First-principles data

When Ge₂SiAs₃ (C2/m) is calculated with r2SCAN with spin-orbit coupling, the r2SCAN+SOC band gap is 0.89 eV.
We ran r2SCAN with spin-orbit coupling on Sc2NiS (Cmcm) and found that its r2SCAN+SOC band gap is 0.00 eV.
When Cu₂HgSnSe₂S₂ (C2) is calculated with r2SCAN with spin-orbit coupling, the r2SCAN+SOC band gap is 0.00 eV.
We ran r2SCAN with spin-orbit coupling on YGe₃ (Cmcm) and found that its r2SCAN+SOC band gap is 0.00 eV.
When CdZnTe₂ (I4̄2d) is calculated with r2SCAN with spin-orbit coupling, the r2SCAN+SOC band gap is 1.23 eV.